Calculated properties

According to GGA-PBE, Ni3SSe2 (Cmcm) has a density of 5.807 g cm⁻³, a mean nearest-neighbour distance of 2.232 Å, a lattice parameter a of 3.733 Å, a lattice constant b of 6.563 Å, a c lattice constant of 17.09 Å and a mean distance between the Ni site and its first-shell neighbors of 2.267 Å.